Simulation summary

- TaNiRuPt (No. 47), 99Ru nuclear gamma resonance (NGR) spectrum: DFT (r2SCAN) δ_IS (Ru, rel. to Ru metal) -0.15 mm/s, nuclear quadrupole coupling constant of ruthenium -0.42 mm/s, Ru-site V_zz -5.37 ×10²¹ V/m², EFG asymmetry parameter η at the Ru site 0.92
- Na3TeO3F3 (No. 146): r2SCAN+SOC energy separation of the spin-split valence bands 0.00 meV, magnitude of the conduction-band spin splitting 0.00 meV
- AgPtSbS3 (No. 19): r2SCAN shifted to the HSE06 gap computed blueshift of the absorption onset from the bandgap 0.15 eV, lowest photon energy with direct absorption coefficient α_dir ≥ 10 μm⁻¹ 2.22 eV, direct-transition absorption coefficient α(589 nm) 5.9 per μm, maximum theoretical PV efficiency for a 0.5-micrometer-thick absorber (direct absorption only) 25.2 %
- IST (No. 164): r2SCAN+rVV10 bulk modulus K 54 GPa
- BaPtH6 (No. 166): DFT (r2SCAN) magnitude of the H quadrupole coupling constant 0.090 MHz, highest-frequency H NQR line 0.070 MHz
- Y3Zn4Ga4 (No. 71): DFT (r2SCAN) CIELAB lightness L* 71, a* coordinate in CIELAB color space 7, yellowness (b*) 0.00, CIE 1976 a,b chroma 7
- ZnGa2Al3 (P-1): DFT (r2SCAN) occupation n_3d per Zn atom 9.9, occupied Zn 3d band center relative to the Fermi level -7.93 eV, occupation n_4s per Ga atom 1.2, occupied Ga 4s band center relative to the Fermi level -5.76 eV, occupation n_4p per Ga atom 2.2, occupied Ga 4p band center relative to the Fermi level -4.52 eV
- YAgBr4 (No. 12): r2SCAN+rVV10 ΔH_f -1.54 eV per atom